DFT results

Crystal; Symmetry; Case; Functional; Static refractive index in the independent-particle approximation; Long-wavelength birefringence in the independent-particle approximation
InGaTeO6; P312, No. 149; gap: HSE06, wavelength: 1064, thickness: 500; r²SCAN with independent particles and HSE06's gap, at long wavelengths; 1.97; 0.050
CsLuF4; Cmcm, No. 63; gap: HSE06, wavelength: 589, thickness: 500; r²SCAN with independent particles and HSE06's gap, at long wavelengths; 1.44; 0.014
Cs2HfF6; P-3m1; gap: own, wavelength: 589, thickness: 500; r²SCAN with independent particles and r²SCAN's gap, at long wavelengths; 1.55; 0.018
Rb6W2MoO12; C2/m, No. 12; gap: HSE06, wavelength: 500, thickness: 500; r²SCAN with independent particles and HSE06's gap, at long wavelengths; 1.71; 0.015
BiInSe2I; R3m, No. 160; gap: HSE06, wavelength: 589, thickness: 500; r²SCAN+rVV10 with independent particles and HSE06's gap, at long wavelengths; 3.02; 0.033
ordered AgI0.75Br0.25; Pm-3m, No. 221; gap: HSE06, wavelength: 589, thickness: 500; r²SCAN+rVV10 with independent particles and HSE06's gap, at long wavelengths; 2.46; 0.000
K2PtP2; Cmcm, No. 63; gap: HSE06, wavelength: 589, thickness: 500; r²SCAN+rVV10 with independent particles and HSE06's gap, at long wavelengths; 2.92; 0.893
Ge2TeSe; Cm; gap: HSE06, wavelength: 589, thickness: 100; r²SCAN with independent particles and HSE06's gap, at long wavelengths; 5.15; 0.392